[optB88-vdW//rev-vdW-DF2] dissociation of adsorbed SiF₂I₂ into SiFI₂* and F* on Si-terminated CoSi₂(111) (remark: the same calculation in rev-vdW-DF2 missed its lab check; the path may rise further; only an estimate, as no saddle converged): forward activation barrier from the adsorbed reactant = 1.02 eV, TS energy vs. gas-phase reactant = 0.43 eV
[HSE06 ΔSCF on r2SCAN geometries] ZB GaAs, As–O defect pair (As(Ga)–O(As)), charge +1, atom: O with 3 Ga at 1.99 to 2.00 Å, part of the defect (remark: such values missed their lab check; one k-point can split like atoms by about 0.3 eV): O 1s core-level binding energy shift relative to substitutional O on the As site in charge state +1 = -0.17 eV
[LDA on r2SCAN+rVV10 geometries] shorted metal-ferroelectric-metal structure of Pca2_1 Hf₀.₅Zr₀.₅O₂(111) with Ru(0001) as top and bottom electrodes, 6 cation planes thick, ordered alloy, hcp Ru strained to fit the film, abrupt single-domain model, polarization counted from cubic fluorite, polarized from bottom to top, with one added H atom in the top electrode, one per 45 Å², neutral cell (remark: not checked against measurements): formation energy of the added H (relative to H2 at 0 K, uncorrected) = -0.25 eV
[harmonic transition-state theory on r2SCAN+rVV10//rev-vdW-DF2] decomposition of surface-bound NCCN to 2 surface-bound CN fragments on the Rh(211) facet (remark: the same calculation in rev-vdW-DF2 missed its lab check on barriers; the slab's lower magnetic state isn't used): log10 of the forward rate constant in s⁻¹ at 200 °C = 10.1, log10 of the forward rate constant in s⁻¹ at 300 °C = 10.5, log10 of the forward rate constant in s⁻¹ at 400 °C = 10.9, log10 kb (s⁻¹ per site, unit coverages) at 300 °C = -6.9
[RPBE ΔSCF on r2SCAN+rVV10 geometries] pristine Ir(111), C atom (bonded to 3 H and N; one of 2 alike) of intact adsorbed SiMe3(NMe2), at a coverage of 0.98/nm² (remark: not checked against measurements): C 1s core-level shift vs. C bound to 3 H and N in gas-phase DMATMS after adding the work function of the adsorbate-free surface = -0.63 eV
[PBE0-D3(BJ) on r2SCAN+rVV10 geometries] amorphous-phase Zn₂SiO₄, reaction Si-O + HF → Si-F + H-O of one molecule with one Si-O bond, one site chosen for a low-lying TS, bond length 1.6 Å, attacked Si neighbors: 4 O, leaving O neighbors: 1 Si + 1 Zn, Si–O–Zn angle: 109° (remark: a learned potential made the glass; the molecule is no longer intact at the start): calculated Eg (supercell, Γ, pre-reaction complex) = 4.93 eV
[r2SCAN ΔSCF on r2SCAN+rVV10 geometries] hydroxylated monoclinic HfO2(-111), with 2.3 terminal OH and 2.3 bridging OH per nm², Al atom (in C4H10Al; bonded to 2 C, and to 2 O of the surface) of the adsorbed product of the step O-H* + AlEt3 → O-AlEt2* + C2H6, coverage 0.76 per nm² (remark: not checked against measurements; the product may have lower forms): Al 2p3/2 binding energy shift with respect to Al bound to 3 C in gas-phase triethylaluminum = -1.14 eV, initial-state part of the Al 2p3/2 shift (relative to Al bonded to 3 C in gaseous AlEt3) = -0.04 eV, final-state (screening) part of the Al 2p3/2 shift (relative to Al bonded to 3 C in gaseous AlEt3) = -1.10 eV
[r2SCAN+rVV10] a free-standing (011) film of 8 cation layers cut from polar orthorhombic (Pca21) Hf0.5Zr0.5O2, polar axis c, Hf and Zr in alternate planes, with 1 × (NH2⁻ added on the positive face and H⁺ added on the negative face) per 37 Å² cell (remark: not checked against measurements): deviation of the cation interplanar spacing d_7,8 from its bulk value (planes indexed from the surface with positive polarization charge) = -9.5 %
[r2SCAN+rVV10] Si(100)-(2×1):H with one H per dimer atom, etch step (*Si)2(*SiH)SiF + HF(g) → (*Si)(*SiH)SiF2 + *SiH (HF breaking the Si-Si back bond; biaxially strained by +2%), 1.23 nm² supercell: newly formed Si–F bond distance in the product state = 1.60 Å, newly formed Si–H bond distance in the product state = 1.49 Å
[B2GP-PLYP-D3(BJ)//ωB97X-D3(BJ)] gaseous MoCp(CO), name: carbonyl(cyclopentadienyl)molybdenum (remark: not checked against measurements; a ground state's spin is unsure): first VDE of the corresponding monoanion = 1.31 eV
[DFT (r2SCAN)] alpha-Al2O3 (R-3c), Ca on Al's site, charge -1, atom: O with 3 Al at 1.79 to 1.91 Å and 1 Ca at 2.08 Å, 2.1 Å from the defect: ground-state Bader charge of O = -1.62 e, Bader charge difference Δq of O (defective minus pristine crystal) = 0.05 e
[DFT (r2SCAN)] intermetallic CuAl₂ (I4/mcm, tetragonal), In diffusion by exchange with a vacancy, on the Al sublattice, in a pair with one Al vacancy (remark: not checked against measurements): solute–vacancy binding energy (positive = attractive) = 0.36 eV
[rev-vdW-DF2] an antiparallel bilayer of SnS2 in AbC AcB stacking, sites lettered from the bottom, anions in capitals (remark: not checked against measurements): E_VBM − E_vac (top side) = -6.890 eV, conduction band edge with respect to the vacuum level above the slab = -5.544 eV
[DFT (r2SCAN)] amorphous InGaZnO₄ generated with a cooling rate of 3 K/ps, Ga atom (with a share of the trapped electrons; neighbours O at 1.90, 1.91 and 1.95 Å; nearest metal In at 2.73 Å; 2.55 Å from the defect) at an O vacancy holding one H (charge -1; as H on metal; the missing O was bonded to 3 Ga; nearest metals Ga at 1.9 Å, Ga at 2.4 Å, Ga at 2.5 Å, Ga at 2.7 Å and Zn at 3.4 Å) (remark: a learned potential made the glass; it may ionize in a larger cell; metals trap two of the electrons, and in HSE06 such forms are almost never as stable as charge +1): change in s-orbital occupation in the atomic sphere relative to the same atom in the defect-free structure = 0.11
[rev-vdW-DF2//r2SCAN+rVV10] bare Mo(110) surface, reaction [S]* + MoO2Cl2 → Cl* + [S]MoO2Cl* at a full inhibitor layer of hexanethiol (bound by HexSH → C6H13* + S* + ½ H2; 2.6 per nm²), 1.54 nm² surface unit cell (remark: not checked against measurements): ΔE, separated reactants → adsorbed products = -1.86 eV, reaction energy from the separated reactants to the separated products = 3.71 eV
[RPBE] bcc Mo(110) / D022 Al3Ti(112) junction, layers bottom-up, 12:3 surface cells, max. strain 0.8%, close-packed directions parallel (remark: the same calculation in r2SCAN missed its lab check; an idealized interface): work of adhesion between lower Mo and upper Al₃Ti = 3.61 J/m^2
[DFT (LDA)] ytterbium-doped AlN, hexagonal BN-like polymorph with planarity enforced, 25% cation-site doping, zero stress, one Al₃₆Yb₁₂N₄₈ special quasirandom structure (SQS) (remark: not checked against measurements): relative energy with respect to the wurtzite phase = 162.1 meV per formula unit
[PBE0-D3(BJ)] gas-phase reaction Al(C2H5)2(acac) → Al(C2H5)(acac) + C2H5, acac: acetylacetonate (remark: not checked against measurements): molar enthalpy of reaction at 298 K = 296.6 kJ/mol, molar reaction entropy at 298 K, 1 bar = 194 J/(mol K)
[transition-state theory on ωB97M-V with Lindemann falloff] the gas-phase reaction BH3 → BH + H2 (remark: this method missed its lab check on main-group rates): base-10 logarithm of the reaction rate constant in s⁻¹ at 300 °C in N₂ at 100 Pa = -21.5
[PBE0-D3(BJ)] gas-phase reaction Mo(NEt2)6 → Mo(NHEt)(NEt2)5 + C2H4 (remark: a species has a lower, rearranged form): absolute value of the TS imaginary frequency = 1869 1/cm, transition-state C-H bond length (bond being broken) = 1.625 Å, transition-state N-C bond length (bond being broken) = 1.526 Å, forming N-H bond length in the transition state = 1.173 Å
[DFT (PBEsol)] Pd atom at the Cu/Ta₂N coincidence interface with Cu(111) parallel to Ta-terminated trigonal Ta₂N(0001), one solute per 0.72 nm² of interface, lattice-matched at 13:9 surface cells with a 13.9° twist, mismatch strain of -1.2% and -1.2% taken up by Ta₂N (remark: the same calculation in r2SCAN missed its lab check; an idealized interface, with no sites tried inside the Ta2N; the conductor would break within itself first): Rice-Wang change in work of separation per solute atom, solute on the Cu fracture surface (negative if embrittling) = -0.07 eV
[r2SCAN + spin-orbit coupling + Boltzmann transport with a constant relaxation time] C15 CaPt2 (Fd-3m), r2SCAN structure (remark: the same calculation in r2SCAN missed its lab check on Hall coefficients for a constant mean free path; the mean Hall coefficient's sign depends on the scattering that is assumed): ordinary Hall effect (OHE) coefficient at 295 K (weak field, negative for electrons) = 2.45 ×10⁻¹⁰ m³/C
[PBE0-D3(BJ) on r2SCAN+rVV10 geometries] H-containing amorphous SiBCN (8 at.% H, simulated as Si₂₈B₂₄N₅₄C₈H₁₀), reaction Si-C + NH3 → Si-NH2 + H-C of one molecule with one Si-C bond, at a typical Si–C linkage of 1.82 Å, target Si bonded to 3 N and 1 C, leaving C to 2 B and 2 Si, with Si–C–X angles of 104°, 111° and 119° (remark: the glass is a bond-switching model; this glass's gap and easiest reactions may be those of defects): calculated Γ-point band gap of the cell before the molecule is introduced = 4.09 eV, calculated Eg (supercell, Γ, pre-reaction complex) = 4.13 eV, calculated Eg(Γ) at the transition state = 4.07 eV, calculated Γ-point electronic gap of the cell in the reaction's final state = 4.14 eV
[DFT (r2SCAN)] O vacancy with added H near the interface of Al2O3 on GaN(0001), interface 1 between GaN (Ga face, (0001)) and amorphous Al₂O₃, 0.8 Å into the Al₂O₃ (remark: one site in one model; a lower structure may be missing; the passivant doesn't stay bonded at the defect; includes a wider rearrangement of the stack; its depth differs with its charge; not checked against measurements): binding energy with respect to free atomic hydrogen (positive if favorable) for a Fermi level at the GaN valence band edge = 3.67 eV
[transition-state theory on r2SCAN+rVV10] a-SiO₂ with an OH site density of 4.1 sites/nm², pentakis(dimethylamido)tantalum adsorbed, 1.45 nm² supercell, gas pressure 10 Pa (remark: not checked against measurements; one patch of a glass that a learned potential made; the slab has a lower form): log10 of the equilibrium fractional coverage by the intact molecule at 250 °C, ignoring reactions = -4.4
[DFT (r2SCAN)] ZrO₂ + 3.12 at.% Ge (cation basis), orthorhombic Pbca, antipolar, zero stress, one Zr₃₁GeO₆₄ special quasirandom structure (SQS) (remark: not checked against measurements): E − E_Pca2_1 = 6.6 meV per formula unit
[DFT (r2SCAN)] polar Pca2₁ phase of Hf₀.₅Zr₀.₅O₂ with 6.25 cat.% Ca and compensating vacancies on 3.12% of O sites, (111) thin film under -2% epitaxial strain, equal biaxial, one Hf₁₅Zr₁₅Ca₂O₆₂ SQS supercell, single-domain, Cartesian 1 along the longest lattice vector of the polar cell, 3 along +P with fluorite as the zero of polarization (remark: not checked against measurements): elastic constant C44 = 85 GPa, elastic constant C55 = 73 GPa, elastic constant C66 = 105 GPa
[transition-state theory on r2SCAN-D4//PBE0-D3(BJ)] gas-phase reaction AsEt3 + HF → AsEt2F + C2H6 (remark: not checked against measurements; the barrier from the reactants' complex may be much higher): log10 of the reaction frequency per molecule (s⁻¹) in 100 Pa of co-reactant at 200 °C = -16.7, log10 of the reaction frequency per molecule (s⁻¹) in 100 Pa of co-reactant at 300 °C = -13.2, log10 of the reaction frequency per molecule (s⁻¹) in 100 Pa of co-reactant at 400 °C = -10.8
[rev-vdW-DF2//r2SCAN+rVV10] amorphous Si3N4 with 4.3 NH2 and 4.3 NH per nm², reaction N-H* + Si2H6 → N-SiH3* + SiH4, 1.16 nm² cell (remark: r2SCAN+rVV10 missed its lab check on barriers; a lower path may exist; its edge-sharing tetrahedra may be unusually reactive; one patch of a glass that a learned potential made; the slab has a lower form): ΔE‡ (from the adsorbed state) = 1.33 eV, ΔETS (vs. separated reactants) = 0.87 eV
[rev-vdW-DF2] scission of CH₃NCHC(CH₂)O* into CH₃NCC(CH₂)O* and H* on the (100) face of the δ phase of Ni₂Si terminated by Ni (axes b < a < c) (remark: not checked against measurements): reaction energy for separately adsorbed reactants and products = 0.70 eV
[HISS] H added to a threefold-coordinated C atom (bonded to three Si) near the interface of SiO₂ with the polar surfaces of 4H-SiC (model 3), interface 2 (SiO₂ on the carbon face, (000-1), of 4H-SiC), 0.9 Å into the 4H-SiC (remark: one site in one model; a lower structure may be missing; the same calculation in HSE06 missed its lab check): binding energy with respect to atomic H (positive = exothermic binding), q = 0 → 0 = 4.50 eV, binding energy relative to an isolated H atom (positive if bound) with the Fermi level at the 4H-SiC valence band maximum = 4.50 eV, binding energy with respect to free atomic hydrogen for a mid-gap Fermi level in 4H-SiC (positive means favourable) = 4.50 eV, energy gain on capture of a neutral H atom from vacuum (Fermi level at the 4H-SiC conduction-band minimum, positive if exothermic) = 3.07 eV
[r2SCAN+rVV10] a free-standing (001) film of 5 cation layers cut from non-polar orthorhombic (Pbcn) ZrO2, indexed on a 5.0 × 5.6 × 5.2 Å cell, bare (remark: not checked against measurements; the Pbcn crystal isn't quite a minimum): ECN of cation layer 1 from the higher-vacuum-level face = 4.9, ECN of cation layer 2 from the higher-vacuum-level face = 6.2, ECN of cation layer 3 from the higher-vacuum-level face = 6.1, ECN of cation layer 4 from the higher-vacuum-level face = 5.8, ECN of cation layer 5 from the higher-vacuum-level face = 4.6